Computed values

| formula | space group | case | functional | remark | result |
|---|---|---|---|---|---|
| hydroxylated monoclinic ZrO₂ (-111) with terminal OH, bridging OH and H₂O densities of 2.3, 2.3 and 2.3 nm⁻² respectively | - | reaction O-H* + WF6 → O-WF5* + HF (first ligand exchange), 1.33 nm² cell | HSE06-D3(BJ)//r²SCAN+rVV10 | not checked against measurements | adsorption energy before reaction (negative if bound) -1.86 eV; reaction energy (from the separated reactants to the separated products) -1.59 eV; reaction energy (from the separated reactants to the separated products, at the best site found) -1.73 eV; reaction energy (from the separated reactants to the adsorbed products, before desorption) -2.15 eV; desorption energy of the gaseous product 0.56 eV |
| reaction IrCp(CO)2* + O* → IrCp(CO)* + CO2* on Ir(111) precovered with 7.4 O per nm² | - | 1.61 nm² cell | RPBE//rev-vdW-DF2 | the barrier may be far too high, as the path may not begin at the reactant's lowest pose; it binds differently on the clean surface; the clean surface's cell may differ in width; the clean surface's value is doubtful | energy of the transition state less that on the clean surface, both relative to the gas 2.53 eV |
| α-cristobalite SiO2(101) with 4.9 F per nm² | - | ligand transfer F* + HfCl4 → Cl* + HfFCl3, which hands Cl to a top Si atom (originally bonded to 3 O and 1 F), 1.63 nm² cell | rev-vdW-DF2//r²SCAN+rVV10 | r2SCAN+rVV10 missed its lab check on barriers; a higher saddle may lie on the way | activation barrier (from the adsorbed state) 1.00 eV; transition-state energy (relative to the separated reactants) 0.69 eV; reverse barrier (from the adsorbed products) 0.75 eV; overall barrier (largest rise from any state to a later one, desorption included) 1.00 eV |
| cubic Au | Fm-3m, No. 225 | vacancy–carbon defect pair (V_Au–Cᵢ) | RPBE | not checked against measurements | formation energy relative to that of C's most stable site 0.17 eV |
| amorphous SiO₂ film on amorphous InGaZnO₄ | - | O atom (bonded to 2 Ga at 1.85 to 1.86 Å and 1 Zn at 2.14 Å; 3.2 Å from the defect's centre; 3.5 Å into the amorphous InGaZnO4 from the interface) at an O vacancy with added S (charge 0; 0.7 Å into the amorphous InGaZnO4 from the interface) in a stack | DFT-HSE06 | one small model of the interface | intrinsic-atomic-orbital (IAO) charge of O (ground state) -0.92 e |
| inward transport of sulfur atoms at the (100)-oriented copper surface | - | 1.7 S atoms/nm², from its most stable site on the surface to that 2.15 to 4.3 Å deep | RPBE on rescaled rev-vdW-DF2 geometries | not checked against measurements; the saddle leads to a state with a displaced host atom | overall barrier (without zero-point energy) 4.00 eV |
| amorphous SiOₓ with x = 1.5 (modelled as Si44O66) | - | reaction Si-O + NH3 → Si-NH2 + H-O of one molecule with one Si-O bond, at one 1.61 Å bond picked as typical, with the attacked Si bonded to 4 O, and the leaving O to 2 Si at an angle of 165° to the bond | PBE0-D3(BJ) on r²SCAN+rVV10 geometries | the glass is a bond-switching model | theoretical gap of the cell at Γ (before the molecule comes) 4.58 eV; theoretical gap of the cell at Γ (with the molecule beside it, before it reacts) 4.31 eV; theoretical gap of the cell at Γ (at the transition state) 4.55 eV; theoretical gap of the cell at Γ (in the product) 4.40 eV |
| gas-phase ion-pair formation e⁻ + Sc(OH)(OiPr)2 → Sc(OH)(OiPr)⁺ + OiPr⁻ + e⁻ | - | - | B2GP-PLYP-D3(BJ)//ωB97X-D3(BJ) | not checked against measurements | thermochemical threshold energy at 0 K 9.04 eV |
| HfO₂/SiO₂ on strained Si₀.₇₅Ge₀.₂₅(001) lattice-matched in plane to Si | - | Si atom (bonded to 1 H at 1.49 Å, 2 Si at 2.35 Å and 1 Ge at 2.40 Å; bonded to the added H; 1.5 Å into the Si0.75Ge0.25 from the Si0.75Ge0.25/SiO2 interface at the channel's upper face) at a Si vacancy with added H (charge -1; 2.6 Å into the Si0.75Ge0.25 from the Si0.75Ge0.25/SiO2 interface at the channel's upper face) in a stack | HSE06 ΔSCF | atoms' shifts narrowly missed their lab check; one small model of the interface; the alloy is an ordered stand-in; the frozen core made Si's shifts 12% too large in test molecules | core-level Si 2p binding-energy shift (relative to the mean line inside the Si0.75Ge0.25 without the defect) -0.37 eV |
| otherwise clean AlN(10-10) | - | reaction N2H4(g) + H* → N2H3* + H2(g) (exchange with a surface group; the molecule's H atom bonds to the surface group's H atom, and the rest of the molecule stays on the surface) at a surface Al atom, 1.23 nm² cell | HSE06-D3(BJ)//r²SCAN+rVV10 | not checked against measurements; a higher saddle may lie on the way; the barrier may be largely the molecule's release from another site; the saddle covers only a later part of the step; the saddle may be that of another motion | activation barrier (from the adsorbed state) 1.63 eV; transition-state energy (relative to the separated reactants) -1.13 eV; overall barrier (largest rise from any state to a later one, desorption included) 1.92 eV |
| single adatom of Co on Ru(0001) with one quarter of its top-layer sites taken by Zn | - | - | transition-state theory on PBEsol | not checked against measurements; the added element's arrangement is assumed | rate per path of hopping in the easiest direction (25 °C) 0.00049 s⁻¹; rate per path of hopping in the easiest direction (100 °C) 0.77 s⁻¹; rate per path of hopping in the easiest direction (250 °C) 3300 s⁻¹; rate per path of hopping in the easiest direction (400 °C) 350000 s⁻¹ |
| the third transition state in the aqueous cleavage of the Si-O bond of SiF3-OAl(OH)3⁻ (a cluster model of a silicate of Al) by HF2⁻ | - | 3 further explicit waters, etchant at 1 mol/L, associative path; at this point: H transfer | B3LYP-D4/C-PCM | continuum solvation is poor at so high a charge | Si-O distance (bond to the leaving group) 1.797 Å; magnitude of the imaginary frequency 558 cm-1 |
| monoclinic HfO2 | P21/c | Sn on Hf's site next to interstitial N, charge 0, spin 1/2, about C1 symmetry, nucleus: Hf with 6 O at 2.03 to 2.23 Å and 1 N at 2.41 Å, 2.41 Å from the atom with the most spin | DD-PBE0 on HSE06 geometries | - | net spin on the atom (in its Voronoi cell) 0.026 electrons |
| an O vacancy near the interface of amorphous HfO2 on amorphous SiO2 (model 2) | - | 1.2 Å into the amorphous SiO2 from interface 1, total charge 0, reaction: Si-Si + H2 → Si-H + H-Si | HISS | one path at one site in one model; an end point may not be fully relaxed; may include a change elsewhere in the stack; the path dips below its end; the products have a lower arrangement; not checked against measurements | reverse barrier 2.21 eV; reaction energy (final less initial state) 0.41 eV |
| porous organosilicate glass (SiCOH) with two methyl groups to three Si (modelled as Si27C18O45H54) | - | reaction Si-CH3 + HBr → Si-Br + CH4 of one molecule with one Si-CH3 bond, lowest found in a search over such bonds | rev-vdW-DF2 on r²SCAN+rVV10 geometries | the same calculation in r2SCAN+rVV10 missed its lab check on reaction energies; the glass is a bond-switching model | reaction energy (from the free gas and the empty glass, with the by-product removed to the gas, negative if favourable) -0.99 eV |
| non-crystalline Ga-Zn oxide of metal composition Ga:Zn = 1:5 | - | Ga atom (neighbours O at 1.83, 1.84, 1.84 and 1.89 Å; nearest metal Zn at 2.92 Å), defect-free, quenched sample 4 | LAK ΔSCF on r²SCAN geometries | not checked against measurements; a learned potential made the glass | core-level Ga 2p binding-energy shift (relative to its element's mean in the defect-free film) -0.03 eV |